Simulation summary

Task: estimate the PBE result for the (001) surface plane of YNbO4 (space group P2/c, #13) (slab thickness = 5.3 Å).
Answer: specific surface energy 0.74 J/m²

Q: What does PBE give for GeSn3Si2N8 (space group Pm)?
A: The E_f is -0.08 eV atom⁻¹.

Q: What does PBE give for a sheet of WMoO6 (space group Pmn21) (1 layer) (remark: doubtful)?
A: The EA is 7.67 eV.

Task: estimate the PBEsol result for MgZnCdO3 (space group Cm, #8) (remark: doubtful: it includes the strain energy of another functional's geometry).
Answer: mixing enthalpy with respect to Cm MgZn2O3 and Cm MgCd2O3 -0.863 meV atom⁻¹